{"compound": "calcium orthovanadate", "space_group": "C2/m, no. 12", "method": "r2SCAN", "formation energy [eV per atom]": -3.08, "measured": "Ca3V2O8 (R3c): formation enthalpy -3782.5 kJ/mol (298 K)"}
{"compound": "ErNiAl", "space_group": "P-62m", "method": "r2SCAN", "formation energy [eV per atom]": -0.64}